DFT results

PBEsol on HSE06 bands + SOC predicts that In3AlN4 (P-43m) (-1% biaxial strain in the (001) plane) has an electron mobility at 300 K (mean over directions) of 1632 cm²/(V s), an electron mobility at 300 K (in the strained plane, on average) of 1634 cm²/(V s), an electron mobility at 300 K (normal to the strained plane) of 1629 cm²/(V s), a hole mobility at 300 K (mean over directions) of 23.34 cm²/(V s), a hole mobility at 300 K (in the strained plane, on average) of 26.48 cm²/(V s) and a hole mobility at 300 K (normal to the strained plane) of 17.07 cm²/(V s). When In0.75Al0.25N (alloy, P63mc) is measured, the electron mobility is 2 cm²/(V s) (film, 8e+19 carriers per cm³).